DFT results

## ordered GdTa0.5Nb0.5O4 in P2
HSE06 results
remark: doubtful: it includes the strain energy of another functional's geometry
energy of mixing from GdTaO4 and GdNbO4 in the P2/c structure: 0.205 meV/atom